First-principles data

PBEsol predicts that a La dopant on a Si site (LaSi) in 4H-silicon carbide (-1 charged defect on a quasi-cubic Si site of the 4H lattice) (remark: from a small supercell, whose images affect the defect strongly) has an on-site force constant of La along the softest direction of 18.6 eV/Å², a La self-force constant in the principal direction of intermediate stiffness of 18.6 eV/Å² and an on-site force constant of La along the stiffest direction of 19.4 eV/Å².